| compound | space group | case | functional | remark | result |
|---|---|---|---|---|---|
| CuAl2 | I4/mcm | randomly placed Cl atoms on Al sites, 2.9 per 100 lattice sites, or 4% of the Al sites | LDA on PBEsol geometries | many defects may have changed form on relaxing | density of states at the Fermi level 0.32 states/(eV atom) |
| GaAs (gallium monoarsenide) | - | fluorine substitutional on arsenic (F_{As}), total spin moment of 0 μB in the +2 charge state and 1 μB in the +1 charge state | HISS | one charge is never the lowest (negative U); such values missed their lab check | Franck–Condon energy EFC in final charge state +2, from the ground-state geometry of initial charge state +1 0.61 eV; Huang–Rhys factor on the q = +2 potential energy surface, starting from the q = +1 structure 42; effective mode energy in charge state +2, one-dimensional +2/+1 configuration coordinate 14 meV; Franck–Condon energy EFC in final charge state +1, from the ground-state geometry of initial charge state +2 0.37 eV; Huang–Rhys factor on the q = +1 potential energy surface, starting from the q = +2 structure 26; effective mode energy in charge state +1, one-dimensional +2/+1 configuration coordinate 14 meV |
| bulk CaF2 | Fm-3m | etch reaction CaF2(s) + pyridine(g) → CaF2(py)(g) (py = pyridine) | ωB97M-V//r²SCAN+rVV10 | only r2SCAN+rVV10 has a lab check's verdict | total reaction energy per atom removed 3.48 eV |
| reactant complex of the gas-phase protolysis TaHCp2(OH)2 + H2O → TaCp2(OH)3 + H2 | - | spin multiplicity 1 | ωB97X-D3(BJ) | - | interatomic distance for the H-H bond made in the reaction 3.62 angstrom; MBO(H–H) for the bond made in the reaction 0.00 |
| Ta (elemental tantalum) | P42/mnm | carbon interstitial defect (C_{i}), energetically favored site, carbon surrounded by 7 Ta, supplied by CH4 decomposition giving off H2 | PBEsol on rescaled r²SCAN geometries | the same calculation in r2SCAN missed its lab check on heats of solution | solution energy without ZPE correction 0.56 eV; solution energy E_sol with r²SCAN ZPE 0.01 eV |
| cubic diamond (carbon) | - | substitutional zinc dopant (Zn_{C}), total spin moment of 3 μB in the +1 charge state and 2 μB in the 0 charge state | HISS + one-dimensional multiphonon theory with HSE06 coupling | the spin is unsure; other routes probably dominate; such values missed their lab check badly, and real capture can be far faster | direct multiphonon hole capture cross-section at 300 K, charge state 0 6.5e-22 cm² |
| zinc-blende GaP | F-43m | Ge on P's site, net spin 1 μB at charge 0 and 0 μB at charge -1 | r2SCAN | depends on the cell's size; such energies were too low in their lab check | Eem^vert (e⁻ capture, initial q = 0) 1.61 eV; optical ionization energy (vertical) for electron detrapping from charge -1 1.76 eV; vertical PL energy, valence band hole captured by the defect at q = -1 0.09 eV; vertical hole photoionization energy of the defect in charge state 0 0.24 eV |
| ordered Ga0.75Al0.25P | P-43m | copper substitutional on gallium (Cu_{Ga}), ordered alloy, under the most favorable growth conditions for the defect, Δμ_Cu = -0.08 eV and Δμ_Ga = -0.84 eV relative to the elemental phases | r²SCAN with HSE06 band edges + a polaron self-interaction correction | not checked against measurements | formation energy E_f of the defect with charge -1 for a Fermi level at the top of the valence band 2.17 eV; formation energy ΔEf with the Fermi level at the center of the bandgap 1.02 eV |